DFT results

Crystal, Symmetry, System, Functional, Remark, Result
WTa3SeTe7, Pm, -, optB88-vdW, -, density of states within about 0.4 eV of the Fermi level 0.601 states/eV per atom
TaNbC₂ (tantalum niobium carbide), P6̄, in the unit cell of TaNbN₂, DFT (PBE), -, density of states within about 0.4 eV of the Fermi level 0.575 states/eV per atom
NiAsSe, P2₁3, -, DFT (PBE), -, density of states within about 0.4 eV of the Fermi level 0.494 states/eV per atom
TaSiC₂, P3m1, "(101̄0)-plane biaxial strain: +1%, cell clamped out of plane", RPBE, -, density of states within about 0.4 eV of the Fermi level 0.324 states/eV per atom
VMo2NbO8, Pmmm, -, LAK, doubtful, density of states within about 0.4 eV of the Fermi level 0.597 states/eV per atom
MoSTe, P3m1, -, DFT (LDA), -, density of states within about 0.4 eV of the Fermi level 0.116 states/eV per atom
La₄PbSb₂ (lanthanum lead antimonide), I4̄2d, +2.4% equibiaxial strain in (001), DFT (PBE), "doubtful: the average over energy may be far from the value at the Fermi level itself, and can even change the other way", density of states within about 0.4 eV of the Fermi level 0.880 states/eV per atom
PtSnV₂Se₈ (platinum tin vanadium selenide), P3m1, -2% equibiaxial strain in (0001), rev-vdW-DF2, -, "density of states within about 0.4 eV of the Fermi level 0.495 states/eV per atom; spin polarisation near the Fermi level 57.71 %; largest spin moment on one atom 1.253 μB; energy relative to the unstrained cell 7.005 meV/atom; mean in-plane stress, positive in tension -2.610 GPa"
CuGe₂Zn₃O₆, P4mm, in the unit cell of CuGe₂Sn₃O₆, DFT (PBE), doubtful, density of states within about 0.4 eV of the Fermi level 0.147 states/eV per atom; spin polarisation near the Fermi level -2.57 %
Nb₅HfCN₅, P3m1, under 8 GPa pressure, DFT (r2SCAN), -, density of states within about 0.4 eV of the Fermi level 0.386 states/eV per atom
VCo₂NiSi₂ (vanadium cobalt nickel silicide), P2₁/m, "+1% [001] uniaxial strain, lateral dimensions fixed", LAK, -, density of states within about 0.4 eV of the Fermi level 0.755 states/eV per atom
Ru₂CoPtSi₈ (ruthenium cobalt platinum silicide), R3̄m, -, DFT (PBE), -, density of states within about 0.4 eV of the Fermi level 0.416 states/eV per atom